Simulation summary

gallium nitride with a Ga0.8Si0.2O1.6 overlayer / dielectric-dependent PBE0 (remark: a learned potential made the glass) / theoretical insulator gap: 5.64 eV
gallium nitride with a SiO1.22N0.52 overlayer / dielectric-dependent PBE0 (remark: a learned potential made the glass) / theoretical insulator gap: 6.58 eV
amorphous Ga0.7Si0.3O1.65 on GaN / dielectric-dependent PBE0 (remark: a learned potential made the glass) / theoretical insulator gap: 6.03 eV
amorphous Si0.6Ba0.4O1.6 on GaN / dielectric-dependent PBE0 (remark: a learned potential made the glass) / theoretical insulator gap: 7.30 eV
4H-SiC with a Mg0.5Y0.5O1.07N0.12 overlayer / dielectric-dependent PBE0 (remark: a learned potential made the glass) / theoretical insulator gap: 4.39 eV
gallium nitride with a Ti0.8Ga0.2O1.9 overlayer / dielectric-dependent PBE0 (remark: a learned potential made the glass) / theoretical insulator gap: 4.83 eV
amorphous Al0.5Y0.5O1.29N0.14 on 4H-SiC / dielectric-dependent PBE0 (remark: a learned potential made the glass) / theoretical insulator gap: 5.48 eV
gallium nitride with a boron oxide overlayer / dielectric-dependent PBE0 (remark: a learned potential made the glass) / theoretical insulator gap: 10.4 eV
amorphous La0.7Si0.3O1.65 on GaN / dielectric-dependent PBE0 (remark: a learned potential made the glass) / theoretical insulator gap: 6.03 eV
4H-SiC with an Al0.6Ta0.4O1.9 overlayer / dielectric-dependent PBE0 (remark: a learned potential made the glass) / theoretical insulator gap: 6.49 eV
gallium nitride with a Ta0.7Si0.3O2.35 overlayer / dielectric-dependent PBE0 (remark: a learned potential made the glass) / theoretical insulator gap: 6.19 eV
4H-SiC with a Hf0.8Zr0.2O1.22N0.52 overlayer / dielectric-dependent PBE0 (remark: a learned potential made the glass) / theoretical insulator gap: 4.32 eV
amorphous Y0.6Al0.4O1.5 on GaN / dielectric-dependent PBE0 (remark: a learned potential made the glass) / theoretical insulator gap: 6.21 eV
amorphous Y0.8Sm0.2O1.5 on GaN / dielectric-dependent PBE0 (remark: a learned potential made the glass; 4f levels left out) / theoretical insulator gap: 5.47 eV
gallium nitride with an Al0.9Nb0.1O1.6 overlayer / dielectric-dependent PBE0 (remark: a learned potential made the glass) / theoretical insulator gap: 6.92 eV
4H-SiC with a Hf0.5Sc0.5O1.27N0.32 overlayer / dielectric-dependent PBE0 (remark: a learned potential made the glass) / theoretical insulator gap: 4.72 eV
gallium nitride with an Al0.5Hf0.5O1.27N0.32 overlayer / dielectric-dependent PBE0 (remark: a learned potential made the glass) / theoretical insulator gap: 5.51 eV
gallium nitride with a Sc0.9Sr0.1O1.45 overlayer / dielectric-dependent PBE0 (remark: a learned potential made the glass) / theoretical insulator gap: 5.91 eV
amorphous P0.5Y0.5O1.45N0.36 on 4H-SiC / dielectric-dependent PBE0 (remark: a learned potential made the glass) / theoretical insulator gap: 6.55 eV
gallium nitride with a Si0.7Hf0.3O2 overlayer / dielectric-dependent PBE0 (remark: a learned potential made the glass) / theoretical insulator gap: 8.45 eV
amorphous Ge2Sc2O7 on GaN / dielectric-dependent PBE0 (remark: a learned potential made the glass) / theoretical insulator gap: 5.99 eV
gallium nitride with a P0.6Al0.4O2.1 overlayer / dielectric-dependent PBE0 (remark: a learned potential made the glass) / theoretical insulator gap: 9.24 eV
gallium nitride with a Zr0.9Ta0.1O2.05 overlayer / dielectric-dependent PBE0 (remark: a learned potential made the glass) / theoretical insulator gap: 5.45 eV
amorphous P2O5 on GaN / dielectric-dependent PBE0 (remark: a learned potential made the glass) / theoretical insulator gap: 8.91 eV
gallium nitride with a Zr0.9Sn0.1O2 overlayer / dielectric-dependent PBE0 (remark: a learned potential made the glass) / theoretical insulator gap: 5.15 eV
gallium nitride with a Sc0.7Nb0.3O1.8 overlayer / dielectric-dependent PBE0 (remark: a learned potential made the glass) / theoretical insulator gap: 5.45 eV
gallium nitride with an Al0.7Pr0.3O1.5 overlayer / dielectric-dependent PBE0 (remark: a learned potential made the glass; 4f levels left out) / theoretical insulator gap: 6.40 eV
gallium nitride with a Tm0.9Ti0.1O1.55 overlayer / dielectric-dependent PBE0 (remark: a learned potential made the glass; 4f levels left out) / theoretical insulator gap: 5.66 eV
4H-SiC with a Si0.8Hf0.2O2 overlayer / dielectric-dependent PBE0 (remark: a learned potential made the glass) / theoretical insulator gap: 8.96 eV
4H-SiC with a Si0.6Al0.4O1.8 overlayer / dielectric-dependent PBE0 (remark: a learned potential made the glass) / theoretical insulator gap: 8.71 eV
gallium nitride with a Ti0.9Al0.1O1.42N0.35 overlayer / dielectric-dependent PBE0 (remark: a learned potential made the glass) / theoretical insulator gap: 3.60 eV
gallium nitride with a Si0.8Ba0.2O1.8 overlayer / dielectric-dependent PBE0 (remark: a learned potential made the glass) / theoretical insulator gap: 7.85 eV